First-principles data

Compound  System  Method  Remark  Result
W(110) with a (2×1) array of threefold-coordinated O adatoms at a coverage of 0.5 ML  reaction Ru(tmm)(CO)3 → Ru(tmm)(CO)2* + CO* (Ru(tmm)(CO)3 = tricarbonyl(trimethylenemethane)ruthenium), slab cell with a surface area of 1.13 nm²  optB88-vdW//r²SCAN+rVV10  r2SCAN+rVV10 missed its lab check on barriers; a bond of the adsorbed molecule is much longer than in the gas; a lower path may exist; a lower, reacted state exists; the saddle may be that of another motion  surface reaction barrier starting from the adsorbed state 0.15 eV
bare (111) face of copper  reaction [C2H3O2]* + HfI4 → I* + [C2H3O2]HfI3* at a full inhibitor layer of acetic acid (bound by AcOH → C2H3O2* + ½ H2; 6.7 per nm²), 1.48 nm² supercell, gas pressure 10 Pa  transition-state theory on optB88-vdW//r²SCAN+rVV10  not checked against measurements; from a constrained structure, not a true saddle; the top may be a constrained point on the way into the layer; with estimated vibrations  log10 of the surface reaction rate constant relative to the adsorbed state, k in s⁻¹, T = 250 °C 9.7; log10 of the reactive sticking probability at 250 °C -3.7
a-HfO2 (6.7 OH/nm²)  reaction O-H* + InMe3 → O-InMe2* + CH4 (InMe3 = trimethylindium) at a full inhibitor layer of (dimethylamino)trimethylsilane (bound by SiMe3(NMe2) + H* → SiC3H9* + C2H7N; 2.5 per nm²), less one molecule per cell,, 1.19 nm² supercell, gas pressure 10 Pa  transition-state theory on HSE06-D3(BJ)//r²SCAN+rVV10  not checked against measurements; one patch of a glass that a learned potential made; with estimated vibrations  Arrhenius activation energy Ea with the adsorbed state as initial state, T = 250 °C 0.96 eV; log10 of the surface reaction rate constant relative to the adsorbed state, k in s⁻¹, T = 250 °C 3.9; log10(k_rev/s⁻¹) at 250 °C 4.1; log10 of the reactive sticking probability at 250 °C -3.1
α-cristobalite SiO2(101) with 4.9 Si-H per nm²  reaction HfCp(NMe2)3 → Hf(C5H5)(NMe2)2* + NMe2* (opening one of the surface's Si-O bonds; HfCp(NMe2)3 = (cyclopentadienyl)tris(dimethylamido)hafnium), 1.63 nm² cell, gas at 10 Pa  transition-state theory on r²SCAN+rVV10  this method missed its lab check on sticking probabilities; a lower path may exist; with estimated vibrations  log10 of the net rate per site in s⁻¹ at 150 °C, ignoring competing reactions -30.8; log10 of the net rate per site in s⁻¹ at 250 °C, ignoring competing reactions -25.8; log10 of the net rate per site in s⁻¹ at 350 °C, ignoring competing reactions -22.4; log10 of the net rate per site in s⁻¹ at 450 °C, ignoring competing reactions -19.9
bare (110) face of molybdenum  reaction [C4H9S]* + Al(iBu)3 → iBu* + [C4H9S]Al(iBu)2 (Al(iBu)3 = triisobutylaluminium) at a full inhibitor layer of butanethiol (bound by BuSH → C4H9S* + ½ H2; 5.9 per nm²), 1.54 nm² supercell, gas pressure 10 Pa  transition-state theory on r²SCAN+rVV10  not checked against measurements; an inhibitor lifts off the surface, over an unknown barrier; from a constrained structure, not a true saddle; with estimated vibrations  log10(A / s⁻¹) for the reaction from the adsorbed state at 250 °C 11.9; log10 of the surface reaction rate constant relative to the adsorbed state, k in s⁻¹, T = 250 °C -49.8
clean TiN(100) surface  reaction Mo(CO)6 → Mo(CO)5* + CO* at a full inhibitor layer of butanoic acid (bound by nPrCOOH → C4H7O2* + ½ H2; 5.6 per nm²), less one molecule per cell,, slab cell with a surface area of 1.78 nm²  r²SCAN+rVV10  not checked against measurements; from a constrained structure, not a true saddle  transition-state energy relative to the separated reactants 0.94 eV; surface reaction barrier starting from the adsorbed state 1.33 eV; ETS(inhibited) − ETS(uninhibited), each at its best site 2.02 eV
bare Ru(0001)  reaction HfCp(NMe2)3 → C11H22HfN3* + H* (by C-H scission; HfCp(NMe2)3 = (cyclopentadienyl)tris(dimethylamido)hafnium) at a full inhibitor layer of butyl(dimethylamino)dimethylsilane (bound by SiMe2(nBu)(NMe2) → SiC8H20N* + ½ H2; 1.9 per nm²), less one molecule per cell,, 1.57 nm² cell  optB88-vdW//r²SCAN+rVV10  not checked against measurements; the inhibitors move aside, over an unknown barrier  ΔEr for forming the adsorbed products from the non-interacting reactants -2.06 eV
disordered RuO2 layer on Ru(0001), with 3.8 OH per nm² (a model of ruthenium's native oxide)  reaction O-H* + Ru(chd)(CO)3 → O-Ru(CO)3(chd·H)* (Ru(chd)(CO)3 = tricarbonyl(1,3-cyclohexadiene)ruthenium), 1.57 nm² cell  rev-vdW-DF2//r²SCAN+rVV10  r2SCAN+rVV10 missed its lab check on barriers; a lower, reacted state exists; its electronic state is in doubt; one patch of a glass that a learned potential made; other bonds change too  surface reaction barrier starting from the adsorbed state 1.21 eV